Computed values

At the r2SCAN+rVV10 level, monoclinic ZrO2 (P21/c) (clamped to the polar phase's (001) plane at +3% biaxial strain, in its own lowest orientation) shows a mean Born charge of zirconium of 5.29 e and a mean Born charge of oxygen of -2.64 e.